[HSE] cubic F12Hg3KRb4 (Im-3m, No. 229): highest Hg on-site moment magnitude within atom-centered spheres = 0.12 μ_B
[HSE] Fr3PtO4 (I4/mmm): highest Pt on-site moment magnitude within atom-centered spheres = 0.90 μ_B, highest O on-site moment magnitude within atom-centered spheres = 0.40 μ_B
[HSE] tetragonal Ba2FeInO6 (P4/mmm, No. 123): highest Fe on-site moment magnitude within atom-centered spheres = 3.24 μ_B, highest O on-site moment magnitude within atom-centered spheres = 0.18 μ_B
[HSE] trigonal CdF6HgLi (P312, No. 149): highest Hg on-site moment magnitude within atom-centered spheres = 0.34 μ_B, highest F on-site moment magnitude within atom-centered spheres = 0.19 μ_B
[HSE] tetragonal AgBiCu2F8 (I422, No. 97): highest Cu on-site moment magnitude within atom-centered spheres = 0.81 μ_B
[HSE] C20H14CuN10O14S4 (P-1): highest Cu on-site moment magnitude within atom-centered spheres = 0.75 μ_B
[HSE] KRhO3 (R-3): highest Rh on-site moment magnitude within atom-centered spheres = 0.82 μ_B
[HSE] orthorhombic CoO5PdSr2 (Cmc2_1, No. 36): highest Co on-site moment magnitude within atom-centered spheres = 2.42 μ_B
[HSE] monoclinic zinc manganite (Cm, No. 8): highest Mn on-site moment magnitude within atom-centered spheres = 3.98 μ_B, highest O on-site moment magnitude within atom-centered spheres = 0.12 μ_B
[HSE] Ni3PtO2(BO3)2 (C2/m): highest Ni on-site moment magnitude within atom-centered spheres = 1.73 μ_B
[HSE] monoclinic CoLi2O7P2 (C2/c, No. 15): highest Co on-site moment magnitude within atom-centered spheres = 2.58 μ_B
[HSE] PbMn3(CO3)4 (R32): highest Mn on-site moment magnitude within atom-centered spheres = 4.26 μ_B